We ran DFT (LDA) on a Heusler ZrPd2In(110) slab (t_film = 9.2 Å) and found that its average DOS within approximately ±0.2 eV of the Fermi level is 0.729 states/eV per atom.
When a cadmium substitutional on aluminum (site 2 of 2) in In4Al2NP5 in Pm (1/4 substitution) is calculated with OFR2, the computed HOMO-LUMO energy gap ΔE_HL is 0.000 eV.
We ran r2SCAN+D3(BJ) on an α-quartz germanium dioxide(10-11) slab (t_film = 10.3 Å) and found that its computed band-gap energy is 1.42 eV. Measurements on bulk GeO2 (hexagonal, quartz type, P3121) find a band gap of 6.6 eV.
When a Ru2AlSi(110) slab in P4/mmm (t_film = 8.3 Å) is calculated with DFT (LDA) (remark: doubtful: it includes the strain energy of another functional's geometry), the E_surf is 2.52 J/m^2.
We ran BEEF-vdW on ScTiIr in P31m and found that its average DOS within approximately ±0.4 eV of the Fermi level is 1.090 states/eV per atom.
When a neutral lithium-site vacancy (site 1 of 2) in Li3IrO4 in P-1 (32 atoms/cell) is calculated with DFT-r2SCAN, the mean radial shift ⟨Δr⟩ of the defect's first neighbours (negative if inward) is 0.072 angstrom and the maximum host-atom displacement is 0.093 angstrom.
When the (010) surface of GeSiO4 in Cmmm (15.3 Å film) is calculated with DFT (LDA), the computed band-gap energy is 2.47 eV.
When Sr2SH2 in P-3m1 is calculated with DFT-HSE06, the computed band-gap energy is 2.81 eV.
When the (100) surface of CaCu2Al2 in I4/mmm (8.3 Å film) is calculated with DFT-HSE06, the E_vac − E_F is 3.78 eV.
We ran r2SCAN+SOC on a neutral Sr vacancy in SrAu2Al2 in P4/nmm (40-atom cell, from the pure elements) (remark: doubtful: it includes the strain energy of another functional's geometry) and found that its defect formation energy is 3.54 eV.
When Ir4Rh4Zn4AlIn3 in P-43m is calculated with r2SCAN+SOC (remark: doubtful: it includes the strain energy of another functional's geometry), the enthalpy of formation is -0.40 eV per atom.
We ran DFT-PBEsol on hafnium on a lattice site in hcp cobalt in P6_3/mmc (1/36 substitution) and found that its average DOS within approximately ±0.4 eV of the Fermi level is 0.997 states/eV per atom, its DOS spin polarization near E_F is -47.66 % and its maximum local spin moment is 1.681 μB.